Calculations on TlCdRhCl₆ (P312) with optB88-vdW yield a Debye temperature from elastic constants of 147.4 K. Calculations on Cu₂InScO₄ (C2/m) with DFT (r2SCAN) yield a Debye temperature from elastic constants of 389.1 K. With DFT (PBEsol), we obtain for BaMgS₂ (Pnma) a Debye temperature from elastic constants of 258.7 K. With DFT (PBEsol), we obtain for Ca₂AuGa₃ (Cm) a Debye temperature from elastic constants of 288.0 K.